Simulation summary

## solid Ga(PEt3)Cl3, molecular crystal, space group P21/c, Z = 4 in the primitive cell
PBE0-D4//rev-vdW-DF2 results
remark: the same calculation in rev-vdW-DF2 missed its lab check on differences between like compounds
static energy of sublimation ΔE_sub, phonons and molecular vibrations excluded: 119.6 kJ/mol
heat of sublimation at 298 K (approximated as static energy − 2RT): 114.7 kJ/mol
DFT-D4 dispersion term in the electronic sublimation energy: 91.6 kJ/mol

## solid Zr(C5H5)2(Me)Cl, molecular crystal, space group P21/c, 4 formula units per primitive cell, an ordered model of a disordered crystal
rev-vdW-DF2 results
remark: this method missed its lab check on differences between like compounds; this functional's sublimation energies depend on the pseudopotentials
static energy of sublimation ΔE_sub, phonons and molecular vibrations excluded: 104.4 kJ/mol
heat of sublimation at 298 K (approximated as static energy − 2RT): 99.5 kJ/mol
intermolecular cohesive energy (molecules fixed in their crystal conformation): 109.8 kJ/mol
energy change on relaxing an isolated molecule from its crystal geometry: -5.4 kJ/mol

## sublimation Al3(NMe2)3H6(s) → Al3(NMe2)3H6(g), molecular crystal, space group P21/c, Z = 4 in the primitive cell
PBE0-D4//rev-vdW-DF2 results
remark: the same calculation in rev-vdW-DF2 missed its lab check on differences between like compounds
static energy of sublimation ΔE_sub, phonons and molecular vibrations excluded: 93.6 kJ/mol
ΔH_subl at T = 298 K: 89.9 kJ/mol
DFT-D4 dispersion term in the electronic sublimation energy: 80.9 kJ/mol

## solid Ru(C12H17O)(C5Me5) (C12H17O has SMILES C=C(C)C=C1C=C([O-])CC(C)(C)C1), molecular crystal, space group P21/c, Z = 4 in the primitive cell
r²SCAN+rVV10//rev-vdW-DF2 results
remark: the same calculation in rev-vdW-DF2 missed its lab check on differences between like compounds
static energy of sublimation ΔE_sub, phonons and molecular vibrations excluded: 138.7 kJ/mol
heat of sublimation at 298 K (approximated as static energy − 2RT): 133.7 kJ/mol

## solid Co(C6H10O)(C5H5) (C6H10O has SMILES C=CCOCC=C), molecular crystal, space group P21/c, Z = 4 in the primitive cell
PBE0-D4//rev-vdW-DF2 results
remark: the same calculation in rev-vdW-DF2 missed its lab check on differences between like compounds
static energy of sublimation ΔE_sub, phonons and molecular vibrations excluded: 89.4 kJ/mol
heat of sublimation at 298 K (approximated as static energy − 2RT): 84.5 kJ/mol
DFT-D4 dispersion term in the electronic sublimation energy: 90.1 kJ/mol

## solid W(C8H10)(CO)3 (C8H10 has SMILES Cc1cccc(C)c1), molecular crystal, SG P21/m, 2 f.u./primitive cell, hypothetical packing modeled on the Cr analog
r²SCAN-D4//rev-vdW-DF2 results
remark: the same calculation in rev-vdW-DF2 missed its lab check on differences between like compounds
static energy of sublimation ΔE_sub, phonons and molecular vibrations excluded: 108.6 kJ/mol
ΔH_subl at T = 298 K: 102.7 kJ/mol
DFT-D4 dispersion term in the electronic sublimation energy: 53.4 kJ/mol

## solid Fe(C5H4Me)2, molecular crystal, space group P21/c, 4 formula units per primitive cell
rev-vdW-DF2 results
remark: this method missed its lab check on differences between like compounds; this functional's sublimation energies depend on the pseudopotentials
static energy of sublimation ΔE_sub, phonons and molecular vibrations excluded: 92.1 kJ/mol
heat of sublimation at 298 K (approximated as static energy − 2RT): 87.1 kJ/mol
intermolecular cohesive energy (molecules fixed in their crystal conformation): 93.2 kJ/mol
energy change on relaxing an isolated molecule from its crystal geometry: -1.1 kJ/mol

## the sublimation 1/2 Al2(C3H7S)6(s) → AlC9H21S3(g) (C3H7S has SMILES CC(C)[S-]), molecular crystal, space group P-1, 1 formula unit per primitive cell, an ordered model of a disordered crystal
r²SCAN-D4//rev-vdW-DF2 results
remark: the same calculation in rev-vdW-DF2 missed its lab check on differences between like compounds
static energy of sublimation ΔE_sub, phonons and molecular vibrations excluded: 166.1 kJ/mol
heat of sublimation at 298 K (approximated as static energy − 2RT): 161.2 kJ/mol